First-principles data

film of cubic GaAs(110) on tetragonal Ba2ZrO4(001) by r²SCAN+rVV10 with HSE06 band edges => ΔEv (GaAs relative to Ba2ZrO4) 1.95 eV, ΔEc (GaAs relative to Ba2ZrO4) -1.35 eV